Calculated properties

Os2Zr (I4/mmm, No. 139) by LDA => reflectance at 58.4 nm by TDDFT 24.0 %, reflectance at 30.4 nm by TDDFT 2.31 %, depth of absorption at 58.4 nm by TDDFT 6.6 nm, depth of absorption at 30.4 nm by TDDFT 12.6 nm
Tc2H (P-31m) by LDA => reflectance at 58.4 nm by TDDFT 35.2 %, reflectance at 30.4 nm by TDDFT 0.83 %, depth of absorption at 58.4 nm by TDDFT 4.3 nm, depth of absorption at 30.4 nm by TDDFT 13.5 nm
Al3TcB8 (Fmmm, No. 69) by r²SCAN => reflectance at 58.4 nm by TDDFT 44.9 %, reflectance at 30.4 nm by TDDFT 0.67 %, depth of absorption at 58.4 nm by TDDFT 8.9 nm, depth of absorption at 30.4 nm by TDDFT 60.5 nm
CH2 (Pnma) by r²SCAN => reflectance at 58.4 nm by TDDFT 9.2 %, reflectance at 30.4 nm by TDDFT 0.49 %, depth of absorption at 58.4 nm by TDDFT 11.0 nm, depth of absorption at 30.4 nm by TDDFT 48.5 nm
CoSCl8 (I212121) by LDA => reflectance at 58.4 nm by TDDFT 9.4 %, reflectance at 30.4 nm by TDDFT 0.33 %, depth of absorption at 58.4 nm by TDDFT 9.8 nm, depth of absorption at 30.4 nm by TDDFT 175.7 nm
Cs2SiCl6 (Fm-3m, No. 225) by LDA => reflectance at 58.4 nm by TDDFT 10.6 %, reflectance at 30.4 nm by TDDFT 0.36 %, depth of absorption at 58.4 nm by TDDFT 11.4 nm, depth of absorption at 30.4 nm by TDDFT 162.6 nm, depth of absorption at 30.4 nm over that at 58.4 nm 14.3
BeScB4 (Cmmm, No. 65) by LDA => reflectance at 58.4 nm by TDDFT 25.6 %, reflectance at 30.4 nm by TDDFT 2.43 %, depth of absorption at 58.4 nm by TDDFT 11.0 nm, depth of absorption at 30.4 nm by TDDFT 11.7 nm
OsRe (Pnma, No. 62) by r²SCAN => reflectance at 58.4 nm by TDDFT 45.6 %, reflectance at 30.4 nm by TDDFT 0.82 %, depth of absorption at 58.4 nm by TDDFT 3.7 nm, depth of absorption at 30.4 nm by TDDFT 27.3 nm
AlGaCa (Pnma, No. 62) by LDA => reflectance at 58.4 nm by TDDFT 0.20 %, reflectance at 30.4 nm by TDDFT 0.65 %, depth of absorption at 58.4 nm by TDDFT 81.3 nm, depth of absorption at 30.4 nm by TDDFT 28.6 nm
NiLaSr2 (Cmcm, No. 63) by LDA => reflectance at 58.4 nm by TDDFT 1.9 %, reflectance at 30.4 nm by TDDFT 0.64 %, depth of absorption at 58.4 nm by TDDFT 17.2 nm, depth of absorption at 30.4 nm by TDDFT 35.3 nm
aluminum orthoarsenate (AlAsO4) (P2/c, No. 13) by r²SCAN => reflectance at 58.4 nm by TDDFT 25.2 %, reflectance at 30.4 nm by TDDFT 1.08 %, depth of absorption at 58.4 nm by TDDFT 4.6 nm, depth of absorption at 30.4 nm by TDDFT 21.5 nm